We ran r²SCAN+rVV10 on ordered Mg$_{0.5}$Cd$_{0.5}$InCl$_3$ (space group P4mm) and found that its shortest Mg–Cl bond length is 2.46 Å, its shortest Cd–Cl bond length is 2.50 Å and its shortest In–Cl bond length is 3.27 Å.